Simulation summary

Si, defect pair of a substitutional Al atom and a substitutional N atom, charge -1, spin 1/2, about Cs symmetry, nucleus: Si with 4 Si at 2.35 to 2.36 Å, 3.77 Å from the atom with the most spin
functional: DD-PBE0 on HSE06 geometries
remark: the isotropic part lacks core polarization
isotropic ²⁹Si hyperfine coupling a: -29.5 MHz
axial ²⁹Si hyperfine coupling b (A∥ = a + 2b): -3.34 MHz

4H-SiC (P63mc), interstitial Ti, 4H polytype, charge 0, spin 1, about Cs symmetry, nucleus: Si with 4 C at 1.87 to 1.98 Å and 1 Ti at 2.40 Å, 2.4 Å from the atom with the most spin
functional: r²SCAN on HSE06 geometries
remark: the ground state is unsure; the isotropic part lacks core polarization
isotropic ²⁹Si hyperfine coupling a: 14.6 MHz
axial ²⁹Si hyperfine coupling b (A∥ = a + 2b): -1.13 MHz

zinc-blende SiGe, defect pair of a B-for-Ge substitution and a vacant Si site, an ordered alloy, charge 0, spin 1/2, about Cs symmetry, nucleus: Si with 4 Ge at 2.40 to 2.41 Å, 2.4 Å from the atom with the most spin, mean of 2 alike
functional: HSE
remark: the isotropic part lacks core polarization
isotropic ²⁹Si hyperfine coupling a: -8.00 MHz
axial ²⁹Si hyperfine coupling b (A∥ = a + 2b): -4.23 MHz

Si2N2O (Cmc21), vacancy of N next to interstitial H, charge -1, spin 1/2, about C1 symmetry, nucleus: Si with 1 O at 1.68 Å, 2 N at 1.78 to 1.80 Å and 1 Si at 2.52 Å, 2.69 Å from the atom with the most spin
functional: r²SCAN on HSE06 geometries
remark: this charge is never the stable one; the isotropic part lacks core polarization
isotropic ²⁹Si hyperfine coupling a: -79.2 MHz
axial ²⁹Si hyperfine coupling b (A∥ = a + 2b): -17.8 MHz

β-Si3N4 (P63/m), P on Si's site next to interstitial O, charge 0, spin 1/2, about Cs symmetry, nucleus: Si with 4 N at 1.73 to 1.75 Å, 3.34 Å from the atom with the most spin, mean of 2 alike
functional: PBEsol on HSE06 geometries
remark: the isotropic part lacks core polarization
isotropic ²⁹Si hyperfine coupling a: 2.98 MHz
axial ²⁹Si hyperfine coupling b (A∥ = a + 2b): -0.48 MHz

InGaZnO$_4$ (P2/m, #10), defect pair of a Si-for-Ga substitution and an interstitial F atom, Ga and Zn ordered in rows, charge +1, spin 1/2, about C1 symmetry, nucleus: Si with 4 O at 1.64 to 1.68 Å, part of the defect, 4.23 Å from the atom with the most spin
functional: PBEsol on HSE06 geometries
remark: a lower, rearranged state exists; the isotropic part lacks core polarization
isotropic ²⁹Si hyperfine coupling a: 0.25 MHz
axial ²⁹Si hyperfine coupling b (A∥ = a + 2b): -0.14 MHz

α-quartz SiO$_2$, defect pair of a F-for-O substitution and an interstitial F atom, charge -1, spin 1/2, about C1 symmetry, nucleus: Si with 3 O at 1.63 to 1.65 Å, with the most spin
functional: PBEsol on HSE06 geometries
remark: this charge is never the stable one; the isotropic part lacks core polarization
isotropic ²⁹Si hyperfine coupling a: -1197 MHz
axial ²⁹Si hyperfine coupling b (A∥ = a + 2b): -49.1 MHz

wurtzite GaN (P63mc), Si on Ga's site next to a vacancy of Ga, charge 0, spin 1, about C1 symmetry, nucleus: Si with 4 N at 1.70 to 1.80 Å, part of the defect, 5.15 Å from the atom with the most spin
functional: r²SCAN on HSE06 geometries
remark: the ground state is unsure; the isotropic part lacks core polarization
isotropic ²⁹Si hyperfine coupling a: 0.34 MHz
axial ²⁹Si hyperfine coupling b (A∥ = a + 2b): -0.13 MHz

cubic In$_2$O$_3$, defect pair of a N-for-O substitution and a Si-for-In substitution, charge +1, spin 1/2, on the In site with 6 O at a mean 2.19 Å, about C1 symmetry, nucleus: Si with 4 O at 1.68 to 1.69 Å, part of the defect, 2.82 Å from the atom with the most spin
functional: r²SCAN on HSE06 geometries
remark: this charge is never the stable one; the isotropic part lacks core polarization
isotropic ²⁹Si hyperfine coupling a: 6.76 MHz
axial ²⁹Si hyperfine coupling b (A∥ = a + 2b): -0.27 MHz